According to Meep, on r2SCAN, Mo₂AlGe₃ (C2) has a wire-grid extinction ratio at 365 nm of 53.0 dB and a wire-grid transmittance at 365 nm of 56 %.
At the Meep, on r2SCAN+rVV10 with the gap of HSE06 level, Sc₇InSn₄Se₁₆ (R3m) shows a wire-grid extinction ratio at 365 nm of 46.6 dB and a wire-grid transmittance at 365 nm of 55 %.
According to Meep, on r2SCAN, YZnSi (P6₃/mmc) has a wire-grid extinction ratio at 365 nm of 28.3 dB and a wire-grid transmittance at 365 nm of 65 %.
At the Meep, on r2SCAN+rVV10 with the gap of G0W0@r2SCAN level, HgCdAs₄ (C222₁) (gap: G0W0, wavelength: 365, period: 100, width: 30, height: 150) shows a wire-grid extinction ratio at 365 nm of 41.1 dB and a wire-grid transmittance at 365 nm of 62 %.
At the an index that was given by hand level, half-Heusler HfCoSb (gap: HSE06, wavelength: 365, period: 100, width: 30, height: 150) (remark: a lower bound, with an index that was given by hand) shows a wire-grid extinction ratio at 365 nm of 67.6 dB.
At the Meep, on r2SCAN+D4 level, NbGaSi (Cmcm) shows a wire-grid extinction ratio at 365 nm of 50.1 dB and a wire-grid transmittance at 365 nm of 59 %.
At the Meep, on PBEsol level, ScRu₂Sb (Fm3̄m) (gap: HSE06, wavelength: 365, period: 100, width: 30, height: 150) shows a wire-grid extinction ratio at 365 nm of 34.5 dB and a wire-grid transmittance at 365 nm of 64 %.
According to Meep, on r2SCAN, TaNb₂VIr₄Ge₄ (Pm) has a wire-grid extinction ratio at 365 nm of 35.0 dB and a wire-grid transmittance at 365 nm of 64 %.
According to Meep, on r2SCAN with the gap of HSE06, GaGe2As (R3m) has a wire-grid extinction ratio at 365 nm of 32.2 dB and a wire-grid transmittance at 365 nm of 62 %.
According to Meep, on r2SCAN with the gap of HSE06, SrCaMg₄BiSb₃ (P3m1) (remark: a lower bound) has a wire-grid extinction ratio at 365 nm of 67.6 dB.
At the Meep, on r2SCAN level, W₂OsN (P6₃/mmc) shows a wire-grid extinction ratio at 365 nm of 52.2 dB and a wire-grid transmittance at 365 nm of 55 %.
At the Meep, on r2SCAN level, Hf₂TaPt₆ (Cmcm) shows a wire-grid extinction ratio at 365 nm of 56.4 dB and a wire-grid transmittance at 365 nm of 57 %.
According to Meep, on r2SCAN with the gap of HSE06, HfTaCo₂SnBi (P4̄m2) has a wire-grid extinction ratio at 365 nm of 42.8 dB and a wire-grid transmittance at 365 nm of 62 %.
At the Meep, on r2SCAN with the gap of HSE06 level, LiBaAs (P4/nmm) shows a wire-grid extinction ratio at 365 nm of 20.9 dB and a wire-grid transmittance at 365 nm of 69 %.
At the Meep, on r2SCAN with the gap of HSE06 level, MgAgSb (I-4c2) shows a wire-grid extinction ratio at 365 nm of 39.6 dB and a wire-grid transmittance at 365 nm of 66 %.
According to Meep, on r2SCAN, Re₃OsO (P3̄m1) has a wire-grid extinction ratio at 365 nm of 49.7 dB and a wire-grid transmittance at 365 nm of 57 %.